Computed values

Ga$_{4}$P$_{2}$SbAs in Cm, superlattice period 1 + 1 / LDA / formation energy -0.25 eV atom⁻¹
silver scandium sulfide (AgScS$_{2}$) in I$\bar{4}$2d / LDA (remark: doubtful: it includes the strain energy of another functional's geometry) / formation energy -1.25 eV atom⁻¹
Hf2Ni8AgHg in Pmn21, 2 + 2 superlattice / PBEsol / atomic volume 12.8 Å3/atom
ZrRu2SiGe in P4/mmm, 1 + 1 superlattice / vdW-DF (remark: doubtful: it includes the strain energy of another functional's geometry) / formation energy -0.43 eV atom⁻¹
Rh$_{2}$SnSiS$_{2}$ in P2$_{1}$, superlattice period 2 + 2 / r2SCAN / density 6.690 g cm⁻³ / average nearest-neighbor distance 2.360 Å / lattice parameter along the a axis 6.026 Å / cell length b 6.065 Å / c-axis lattice parameter 6.067 Å / β (conventional cell) 111.1 deg
CaMgSbI, sheet, bilayer, 180° twist, I on top of I / rVV10 / computed E$_{g}$ 1.50 eV
PtCu3 in Pm-3m / r2SCAN / lattice parameter along the a axis 3.689 Å / density 12.76 g cm⁻³ / average nearest-neighbor distance 2.608 Å / average distance between Cu and its 12 nearest neighbours 2.608 Å [measured: a = 3.717 Å (cubic)]
intermetallic NbMoIr$_{2}$Co$_{4}$ in Pm, superlattice period 1 + 1 / SevenNet-0 (machine-learned potential) / Θ$_{D}$ (elastic) 272.3 K
L10 VPt / vdW-DF-cx / electronic density of states near the Fermi level (within about 0.4 eV) 0.850 states/eV per atom
intermetallic ZrTiTa$_{2}$Co$_{2}$ in Cmme, superlattice period 2 + 2 / PBEsol / atomic volume 15.3 Å3/atom
scandium(III) telluride in I4$_{1}$md / r2SCAN / formation energy -1.12 eV atom⁻¹
intermetallic Ba$_{3}$PtPd$_{4}$Au$_{4}$ in C2/m, superlattice period 1 + 1 / r2SCAN / electronic density of states near the Fermi level (within about 0.4 eV) 0.300 states/eV per atom
intermetallic LaYAg$_{2}$ in Fm$\bar{3}$m / mBEEF (remark: doubtful: it includes the strain energy of another functional's geometry) / formation energy -0.38 eV atom⁻¹
intermetallic RhSn$_{2}$ in Cmce / r2SCAN / lattice parameter along the a axis 12.32 Å / cell length b 6.328 Å / c-axis lattice parameter 6.327 Å / density 9.162 g cm⁻³ / average nearest-neighbor distance 2.762 Å / average distance between Sn and its 4 nearest neighbours 2.772 Å [measured: RhSn2 (CoGe2 type): density = 9.39 g/cm³ (low-temperature form)]
Li$_{2}$Nb$_{2}$FeRuPb$_{2}$ in P$\bar{4}$m2, superlattice period 2 + 2 / r2SCAN / formation energy -0.01 eV atom⁻¹
intermetallic LaAg$_{2}$AlIn in I4mm, superlattice period 3 + 3 / PET-OMat-S (machine-learned potential) / formation energy -0.33 eV atom⁻¹
barium lead phosphide (Ba$_{4}$PbP) in P4/mmm / r2SCAN / formation energy -0.85 eV atom⁻¹
LaYIr$_{2}$AlGa$_{2}$ in Cm, superlattice period 2 + 2 / HSE06 / electronic density of states near the Fermi level (within about 0.4 eV) 0.379 states/eV per atom
lutetium lead carbide (Lu$_{3}$PbC) in Pm$\bar{3}$m / r2SCAN / lattice parameter along the a axis 4.765 Å / density 11.42 g cm⁻³ / average nearest-neighbor distance 2.580 Å / average distance between Pb and its 12 nearest neighbours 3.369 Å
intermetallic Ta$_{4}$WRu in P4/mmm / WC / electronic density of states near the Fermi level (within about 0.4 eV) 0.564 states/eV per atom
zirconium titanate in I$\bar{4}$m2, superlattice period 1 + 1 / WC / atomic volume 12.7 Å3/atom
Ca$_{2}$ZrSiO$_{6}$ in P4/mmm, superlattice period 2 + 2 / vdW-DF3-opt1 / atomic volume 11.7 Å3/atom
B19 TiAu in Pmma / rMS-RPBEl / magnetization M 0.53 Bohr magnetons per atom
PdCuIn2Bi in P3m1 / AM05 (remark: doubtful: it includes the strain energy of another functional's geometry) / formation energy -0.11 eV atom⁻¹